First-principles data

[RPBE//rev-vdW-DF2] an adlayer of CH3O on Ir(111), 1.03 nm² cell (remark: a forced packing, past saturation): E_f/adsorbate (mean) at 11.6 per nm², gas references CH4, H2O and H2 = 2.95 eV
[r2SCAN+rVV10] free-standing β-Ga2O3 (-201) slab (C2/m phase) with 6 cation layers, clean surfaces, biaxial strain ε = +2%, indices of the 12.2 × 3.0 × 5.8 Å bulk cell (remark: this method missed its lab check): cation interlayer relaxation Δd_1,2 vs. bulk (counted from the surface inward, top and bottom averaged) = -24.9 %, cation interlayer relaxation Δd_2,3 vs. bulk (counted from the surface inward, top and bottom averaged) = 4.9 %, cation interlayer relaxation Δd_3,4 vs. bulk (counted from the surface inward, top and bottom averaged) = 2.0 %
[rev-vdW-DF2] dissociation of adsorbed SiHI into SiI* and H* on Si-terminated NbSi2(10-12) (remark: this method missed its lab check): activation energy from the adsorbed reactant = 0.02 eV
[r2SCAN+SOC] lutetium rhodium boride (LuRh3B2) [P6/mmm] (remark: not checked against measurements): total Fermi surface area, summed over both spins = 24.1 Å⁻², ⟨vF⟩ = 6.25 ×10⁵ m/s, DOS at EF = 0.344 states/(eV atom)
[ωB97M-V//ωB97X-D3(BJ)] the gas-phase dissociative electron attachment e⁻ + TeH(NMe2) → Te(NMe2)⁻ + H (remark: not checked against measurements): thermochemical onset at 0 K = 0.90 eV
[DFT (LDA)] cation-codoped polar orthorhombic HfO2 containing La (6.25% of cation sites) and Mo (3.12% of cation sites), fully relaxed, one Hf29La2MoO64 SQS, uniform switching through the tetragonal P4_2/nmc structure (remark: the same calculation in r2SCAN+rVV10 missed its lab check; real films switch at far lower fields): intrinsic coercive field from max. dE/dP along the path, forward switching = 12.1 MV/cm, intrinsic coercive field for backward switching, from the steepest slope of the energy path = 14.0 MV/cm
[DFT-HSE06] F_O defect in melt-quenched amorphous InGaZnO4 (quench rate: 3 K/ps), site mean (remark: a learned potential made the glass; not checked against measurements): reaction energy ΔE for V_O (charge 0) + ½F2 → filled site (charge +1) with EF at the conduction band minimum (negative if favourable) = -4.35 eV, reaction energy ΔE for V_O (charge +2) + ½F2 → filled site (charge +1) with EF at the conduction band minimum (negative if favourable) = -4.64 eV
[DFT-r2SCAN] alpha-Al2O3 [R-3c], interstitial C, spin-polarized, total moment 1 μB at charge state +1 and 0 μB at charge state 0, not the lowest-energy structure but a metastable one at charge state +1 (remark: one charge is never the lowest (negative U); this method missed its lab check): donor level (+/0) above Ev = 3.00 eV, donor ionization energy (+/0) = 4.16 eV
[PBE0-D3(BJ)//ωB97X-D3(BJ)] gas-phase dissociative electron attachment e⁻ + Cu(acac)(C2H4) → Cu(acac)⁻ + C2H4, acac: acetylacetonato (remark: not checked against measurements): thermochemical onset at 0 K = 1.25 eV
[one-shot HSE06 on r2SCAN+rVV10 orbitals and geometries] polar o-phase (Pca21) ZrO2 (001) film with 6 layers of metal ions and vacuum on both sides, 1 N on O sites at the positive face and as many added H⁺ at the negative face per 27 Å² cell, polar c axis (remark: not checked against measurements): E_surf (mean of both faces, relative to the crystal and free NH3 and H2O at 0 K) = 2.15 J m-2, formation energy relative to bulk monoclinic P21/c and gas-phase NH3 and H2O at 0 K = 660.3 meV per cation, energy of the uncleaved crystal above the bulk monoclinic phase (space group P21/c) = 62.4 meV per cation
[PBEsol + Landauer transport] Mo at the Σ5 [001] symmetric tilt grain boundary with (310) boundary plane in fcc Cu, sitting substitutionally on Cu positions, solute excess counted as 1.24 solute atoms per nm² (remark: the same calculation in r2SCAN missed its lab check on pure metals' clean boundaries; what a magnetic solute adds depends strongly on the functional; the functionals differ on the solute's moment; may not be converged; its magnetic state is unsure): impurity-induced excess boundary resistance (resistance × area) = 0.265 fΩ m², specific resistance = 0.416 fΩ m², electron reflection coefficient R (mean) = 32.3 %, Landauer conductance per unit area = 0.7762 ×10¹⁵ S/m²
[DFT-r2SCAN] N on O's site in amorphous In-Ga oxide (In:Ga = 2:1), charge 0, with N bonded to In at 2.09 Å, In at 2.12 Å, In at 2.16 Å (remark: a learned potential made the glass): q_Bader of that N = -1.11 e
[DFT-PBEsol] rutile TiO2 with 1 Zr for Ti in 8 formula units, (101) film clamped to the lattice of IrO2, space group P-1, the ideal rutile cell's axes, single domain at 0 K and fixed strain (remark: the same calculation in r2SCAN+rVV10 missed its lab check; for one orientation of the dopants; undoped rutile TiO2 comes out much too soft): cross-plane relative permittivity εr from the D–E chord between ±1 MV/cm = 312, out-of-plane polarization change ΔP⊥ under an applied field of 1 MV/cm = 27.57 μC cm⁻², energy-storage density W at 1 MV/cm normal to the film = 9.61 J/cm³
[DFT-r2SCAN] amorphous mixed oxide of indium, gallium and zinc in the atomic proportions 10:1:1, O atom (bonded to 4 In at 2.09 to 2.29 Å), quenched sample no. 4, free of defects (remark: such values missed their lab check; a learned potential made the glass): ¹⁷O QCC (C_Q) = 2.19 MHz, asymmetry ηQ of the quadrupole coupling tensor = 0.62
[HSE06 on r2SCAN geometries] aluminum arsenide (AlAs) [F-43m], slip by 1/2[1-10] on the (111) plane, shuffle-set slip, in-plane biaxial strain of +2% (positive = tensile) (remark: not checked against measurements): unstable stacking energy, atoms relaxed laterally as well as along the fault normal = 1187 mJ/m²
[DFT-HSE06] aluminum nitride (AlN), P incorporated on the Al sublattice, charge +1, spin 1/2, about Cs symmetry, nucleus: Al with 4 N at 1.87 to 1.93 Å, 3.18 Å from the atom with the most spin (remark: this charge is never the stable one; the isotropic part lacks core polarization): aluminum-27 A-tensor principal value closest to zero = 68.2 MHz, aluminum-27 A-tensor principal value ranked second by magnitude = 68.5 MHz, principal ²⁷Al hyperfine coupling of largest magnitude = 80.6 MHz